Simulation summary

Experiment gives unstrained ZnTe (F-43m) a band gap of 2.3 eV (300 K). Within r2SCAN, zinc telluride (+1.5% shear strain between [110] and [001]) is found to have a calculated smallest direct gap of 1.746 eV.

Li2K2SeTe in No. 99 was studied in PBEsol, where its directional harmonic mean hole mass ⟨1/mh*⟩⁻¹ equals 0.853 m_e, its Voigt–Reuss–Hill shear modulus equals 14.46 GPa, its E_VRH equals 36.05 GPa, its second-order elastic constant C11 equals 47.36 GPa and its second-order elastic constant C12 equals 8.93 GPa.

In the lab, B2S3 (phase not stated) shows a formation enthalpy of -240.6 kJ/mol (298 K). Within LDA, boron trisulfide in No. 36 (remark: doubtful: it includes the strain energy of another functional's geometry) is found to have a formation energy per atom of -0.49 eV/atom.

Within HSE06, W5ZrN6 in No. 164 (remark: doubtful: it includes the strain energy of another functional's geometry) is found to have a formation energy per atom of -0.01 eV/atom.

V2IrRh5 in I4/mmm was studied in r2SCAN, where its mass density equals 12.43 g cm⁻³, its mean NN distance equals 2.667 Å, its unit cell dimension a equals 5.334 Å, its unit-cell parameter c equals 7.592 Å, its average nearest-neighbor distance around Ir (CN = 12) equals 2.673 Å and its average nearest-neighbor distance around Rh (CN = 12) equals 2.673 Å.

Zn2Mg2Se3Te in No. 160 was studied in PBEsol (remark: doubtful), where its mean electronic dielectric constant ε∞ equals 6.417 and its static refractive index n(0) averaged over directions equals 2.533.

Pt2YBa in No. 123 was studied in optB88-vdW (remark: doubtful: it includes the strain energy of another functional's geometry), where its formation energy per atom equals -1.07 eV/atom.

Sn2Pb3Si3 in Cmm2 (+1% biaxial strain in the (001) plane) was studied in vdW-DF-cx, where its volume per atom equals 31.8 A^3/atom.

Ag2GeTe3 in Imm2 was studied in PBEsol, where its Debye temperature from elastic constants equals 160.8 K.

Within PET-OMat-S (machine-learned potential), BiTe2 in No. 12 is found to have a softest optical mode frequency at q = 0 (negative if unstable) of 29.92 cm-1.

Mo4W2TaHf in No. 123 was studied in LDA, where its DOS within ~0.2 eV of EF equals 0.577 states/eV per atom.

Within r²SCAN+rVV10, RuRhInSn in F-43m is found to have a volume per atom of 16.4 A^3/atom.

Within AM05, AlMo in No. 8 (remark: doubtful: it includes the strain energy of another functional's geometry) is found to have a formation energy per atom of -0.13 eV/atom.

Within ωB97X, TaLaBa2O6 in No. 148 (+0.8% uniaxial strain along [1-100]) (remark: doubtful: the cells may differ in a second way, such as a distortion that only some of them made, so their differences needn't come from the stated change) is found to have a calculated Eg of 10.21 eV.

ZnCd4SeTe4 in No. 119 (-2.25% biaxial strain in the (001) plane, other dimensions held) was studied in LDA, where its calculated Eg equals 0.79 eV.

Within r²SCAN+D3(BJ)-ATM, ZrCa2O4 in No. 55 is found to have a static relative permittivity of 17.9.

Within r2SCAN, LaTaPO in P4/nmm is found to have a formation energy per atom of -2.16 eV/atom.

Al4CuAg3 in No. 123 (on the lattice of Ru3CuAl4) was studied in r2SCAN, where its mean NN distance equals 2.558 Å and its mean distance d_avg of the 8 nearest atoms from the Ag site equals 2.590 Å.

Zn2Au2La in No. 139 (+1.5% uniaxial strain along [001], other dimensions held) was studied in r2SCAN, where its softest optical mode frequency at q = 0 (negative if unstable) equals 51.24 cm-1.

MoVNb2 in No. 225 was studied in BLYP, where its compression modulus equals 180 GPa.

Within HSE06, Pd3Te2 in No. 155 is found to have a DOS within ~0.4 eV of EF of 0.280 states/eV per atom.

Within MS1, Sc3C in No. 167 (on the lattice of Sc3O) is found to have a DOS within ~0.2 eV of EF of 1.218 states/eV per atom.

MgCa3 in No. 187 was studied in r2SCAN, where its unit cell dimension a equals 3.844 Å, its unit-cell parameter c equals 11.99 Å, its mass density equals 1.564 g cm⁻³ and its mean NN distance equals 3.601 Å.

Within PBEsol, Mg5S4Se in No. 139 is found to have a formation energy per atom of -1.44 eV/atom.

Zn3Cd4S6Se in No. 160 was studied in vdW-DF2, where its volume per atom equals 25.8 A^3/atom.

Cu2RhTi in No. 139 was studied in PBEsol+DMFT, where its largest lasting magnetic moment of any d shell in the paramagnetic regime equals 0.080 Bohr magnetons, its maximum instantaneous local moment of a d shell equals 1.604 Bohr magnetons and its quasiparticle mass enhancement equals 1.095.

Within MACE-MPA-0 (machine-learned potential), HfSeH2 in No. 160 (-2.25% biaxial strain in the (0001) plane) is found to have a strain energy per atom of 8.958 meV per atom and a mean in-plane stress σ∥ (positive = tensile) of -5.476 GPa.

Ag3TaSSe3 in R3m (-2.25% biaxial strain in the (0001) plane, other dimensions held) was studied in PBEsol (remark: without LO-TO splitting), where its ω_max(Γ) equals 377 cm-1.

Within BEEF-vdW, AlScNAs in No. 160 is found to have a DOS within ~0.2 eV of EF of 0.123 states/eV per atom.

Sn2Ti2TeS3Se4 in No. 1 was studied in r2SCAN, where its average nearest-neighbor distance around Te (CN = 2) equals 2.683 Å.

Within TPSS, Sn2La4Ca2ON in No. 139 (remark: doubtful: it includes the strain energy of another functional's geometry) is found to have a formation energy per atom of -1.31 eV/atom.

Y2Ag2Te in P-6m2 was studied in HSEsol, where its volume per atom equals 25.8 A^3/atom.